PET-MAD-S 1.6 (machine-learned potential) gives Cd1 Pb1 S3 Se1 Sn2 (Cm, no. 8) a B0 of 43 GPa. DFT-PBEsol predicts that a tin-on-silicon substitution in wurtzite-derived ZnSiN2 (substitution level 1/8) has an energy of substitution of 4.02 eV. hybrid DFT (HSE06) predicts that a neutral oxygen interstitial defect in sodium silver chloride Na2AgCl3 (I4/mmm, no. 139) (30-site supercell) has a calculated largest Eg near the Fermi energy of 3.590 eV and a calculated E_LUMO − E_HOMO of 3.590 eV. DFT-PBEsol predicts that a fluorine-on-oxygen substitution in Cl2 Cr1 H4 O2 (C2/m, no. 12) (substitution level 1/6) (remark: not the ground state; doubtful: the cell's symmetry or starting geometry may have kept it from a lower structure) has an energy of substitution of 2.63 eV. hybrid DFT (HSE06) predicts that Br substituting for S (next to 1 Cu and 3 Sc) in YSc4CuS8 (R3m) (1 in 16) has a calculated largest Eg near the Fermi energy of 2.025 eV and a calculated E_LUMO − E_HOMO of 0.000 eV. DFT (r2SCAN) predicts that the (110) surface of Fe5Co2Pt2Ni (P4mm) (5.7 Å film) has a work function Φ of 4.86 eV. SCAN+rVV10 gives Ge1 N2 Sr1 (P2_1/c, no. 14) (remark: doubtful: it includes the strain energy of another functional's geometry) a formation energy per atom of -0.78 eV per atom. DFT-PBEsol gives ilmenite-type ZnGeO3 a hole effective mass (harmonic mean over directions) of 2.107 mₑ, a Hill-averaged shear modulus GH of 56.16 GPa, an E_VRH of 153.1 GPa, an elastic constant C11 of 356.4 GPa, an elastic constant C12 of 161.0 GPa and an elastic constant C13 of 101.6 GPa. DFT-PBEsol gives a (110) film of Pd5Sn (about 9 Å thick ({111} on the underlying cubic axes), with Pt for the outermost Pd) a work function Φ of 5.41 eV. r²SCAN+D3(BJ)-ATM gives a silver-on-magnesium substitution in sodalite-type Mg4P6N12S (doped with 25% silver) a net spin magnetization integrated over the cell of 0.998 Bohr magnetons and a max. atomic spin moment ms of 0.275 Bohr magnetons. WC predicts that intermetallic Mg4HfAg5(101) surface (P4/mmm, no. 123) (d_slab = 12.5 Å) has a work function Φ of 3.48 eV. DFT-PBEsol gives intermetallic Fe4CoAl(101) surface (P4/mmm, no. 123) (d_slab = 10.7 Å) a calculated energy band gap of 0.00 eV. DFT-PBEsol gives a neutral manganese vacancy defect in francium manganese fluoride FrMnF3 (Pm-3m, no. 221) (30-site supercell) a net spin magnetization integrated over the cell of 3 Bohr magnetons and a max. atomic spin moment ms of 4.214 Bohr magnetons. PET-OMat-S (machine-learned potential) predicts that the silver aluminum gallium telluride Ag2AlGaTe4 (I-4, no. 82) has a Hill-averaged shear modulus GH of 16.20 GPa, an E_VRH of 42.96 GPa, a highest Γ-point phonon frequency of the simulation cell of 288.8 cm-1, a mixing energy relative to AgAlTe2 and AgGaTe2 in the I-42d structure of -0.019 meV/atom, a νH of 0.326 and a speed of sound (longitudinal, polycrystalline) of 3.406 km s⁻¹. DFT-PBEsol gives a neutral germanium vacancy defect in zirconium germanide Zr3Ge2 (P4/mbm, no. 127) (supercell of 30 atoms, under zirconium-rich conditions) an energy of formation of 1.35 eV. DFT-PBEsol gives HfPdAu2 (Pmmn) a formation energy per atom of -0.66 eV per atom. hybrid DFT (HSE06) gives a neutral magnesium antisite on the zinc site in magnesium cadmium zinc telluride Mg2Cd2ZnTe5 (Cm, no. 8) (40-site supercell) a calculated largest Eg near the Fermi energy of 2.112 eV and a calculated E_LUMO − E_HOMO of 2.112 eV. hybrid DFT (HSE06) gives a copper-on-cobalt substitution (12-fold site) in Co7 Ge3 Si3 Ti4 (R3m, no. 160) (substitution level 1/14) (remark: doubtful: the cells may differ in a second way, such as a distortion that only some of them made, so their differences needn't come from the stated change) a density of electronic states g(E) within roughly 0.4 eV on either side of the Fermi level of 0.343 states/eV per atom. r²SCAN+D3(BJ)-ATM+SOC gives the (100) facet of indium gallium phosphide InGa2P3 (C2, no. 5) (d_slab = 17.7 Å) (remark: doubtful: it includes the strain energy of another functional's geometry) a specific surface energy of 0.94 J m-2. DFT (r2SCAN) gives intermetallic Ir2Pt(100) surface (I4/mmm, no. 139) (d_slab = 5.5 Å) a density of electronic states g(E) within roughly 0.2 eV on either side of the Fermi level of 1.516 states/eV per atom. HSEsol predicts that intermetallic Y2CoZn(110) surface (P4/mmm, no. 123) (d_slab = 4.8 Å) (remark: doubtful) has a density of electronic states g(E) within roughly 0.2 eV on either side of the Fermi level of 0.594 states/eV per atom. PET-OMat-S (machine-learned potential) gives the magnesium yttrium copper phosphide MgYCuP2 (P3m1, no. 156) a formation energy per atom of -0.92 eV per atom. MS0 gives intermetallic LaLuNi2Sn (Cmmm, no. 65) (remark: doubtful: it includes the strain energy of another functional's geometry) a formation energy per atom of -0.53 eV per atom. r²SCAN+rVV10 predicts that a tungsten-on-silicon substitution in thortveitite-type In2Si2O7 (doped with 16.7% tungsten) has a calculated largest Eg near the Fermi energy of 3.174 eV and a calculated E_LUMO − E_HOMO of 0.000 eV.